Ir2Nb5Ta (space group P-4m2), neutral V_Nb (site 1 of 2), 32-atom cell / optB88-vdW / electronic density of states near the Fermi level (within about 0.4 eV) 0.774 states/eV per atom
(0001) GaMg2 surface (space group P63/mmc), 7.2 Å film / optB86b-vdW / work function Φ 3.9 eV
indium disilicate (In2Si2O7) (space group C2/m), Au_In, 1 in 6 / r2SCAN (remark: doubtful: two programs disagree under PBEsol) / energy of substitution 6.1 eV
(110) PtRhScY surface (space group P4mm), 4.7 Å film / HSE12s / computed bandgap energy 0.0 eV
FeCo5Ni2 (space group I4/mmm), (100) surface, 6.9 Å film / MACE-MPA-0 (machine-learned potential) / surface energy γ 2.4 J/m²
Sn3ZnRh4Sr2 (space group C222), Bi_Sn (5-fold site), 1 in 9 / HSE12 / electronic density of states near the Fermi level (within about 0.4 eV) 0.345 states/eV per atom
ZrGe2O6 (space group P-31m) / HSE06 / cell parameter a 4.861 Å / unit-cell edge length c 4.570 Å / crystallographic density D_x 5.905 g/cm3 / mean nearest-neighbour (NN) spacing 1.911 Å / shortest interatomic distance d_min 1.884 Å
(001) GaCuOS surface (space group P21/c), 5.9 Å film / HSE06 / computed smallest valence-to-conduction band gap at the same k-point 3.385 eV
BaAu2Bi4 (space group P42/mnm), Mg substituting for Bi, 12.5% Mg / rMGGAC / electronic density of states near the Fermi level (within about 0.4 eV) 0.399 states/eV per atom
ZnMgLi2N2 (space group R3m) / HSE06 / computed bandgap energy 2.6 eV
Au4As4Se3S (space group P1) / SevenNet-l3i5 (machine-learned potential) (remark: doubtful: it includes the strain energy of another functional's geometry) / alloy formation enthalpy from the Pca21 parent compounds AuAsS and AuAsSe -2.426 meV/atom
ZrCu4Al (space group F-43m), Si substituting for Al, 1 in 4 / SCAN+rVV10 / electronic density of states near the Fermi level (within about 0.4 eV) 0.556 states/eV per atom
InAgMg2Te4 (space group I-42m) / LDA / computed largest gap near E_F 1.003 eV / computed E_LUMO − E_HOMO 1.003 eV
FeMoO4 (space group F-43m), S substituting for O, 1 in 16 / r2SCAN / electronic density of states near the Fermi level (within about 0.4 eV) 0.284 states/eV per atom / electron spin polarization in an energy window around E_F -99.97 % / total magnetic moment per cell 16 μB / maximum local spin moment 3.482 μB
Bi2MnSe4 (space group I41/amd), neutral V_Se, 28-atom cell / PBEsol / total magnetic moment per cell 0.084 μB / maximum local spin moment 4.168 μB
W3Mo2S7Se3 (space group Cm), sheet, 2 layers / r2SCAN (remark: doubtful) / electron affinity 3.8 eV